Q: What does DFT-PBE give for InSc2N3 (P3m1) (remark: doubtful: it includes the strain energy of another functional's geometry)?
A: The formation enthalpy is -1.0 eV atom⁻¹.

Task: estimate the DFT-PBEsol result for KCd4La (F-43m, No. 216).
Answer: formation enthalpy -0.1 eV atom⁻¹

Task: estimate the DFT (r2SCAN) result for W2Mo2SeTe7 (Pm, No. 6) (remark: doubtful: it includes the strain energy of another functional's geometry).
Answer: formation enthalpy -0.2 eV atom⁻¹

Task: estimate the DFT-PBE result for anatase-type zirconium oxide (remark: doubtful: it includes the strain energy of another functional's geometry).
Answer: formation enthalpy -3.4 eV atom⁻¹
In the lab, ZrO2 (phase not stated) shows a formation enthalpy of -1080 kJ/mol (298 K).

Q: What does DFT-PBE give for HgCuC2O6 (R-3, No. 148)?
A: The formation enthalpy is -1.0 eV atom⁻¹.

Q: What does PET-OMat-S (machine-learned potential) give for K2SBr3I3 (R3m, No. 160)?
A: The formation enthalpy is -0.8 eV atom⁻¹.

Task: estimate the DFT (r2SCAN) result for PdPt2Te3 (Cmc21) (remark: doubtful: it includes the strain energy of another functional's geometry).
Answer: formation enthalpy -0.3 eV atom⁻¹

Task: estimate the DFT (r2SCAN) result for BiSbTe3 (C2, No. 5) (remark: doubtful: it includes the strain energy of another functional's geometry).
Answer: formation enthalpy 0.0 eV atom⁻¹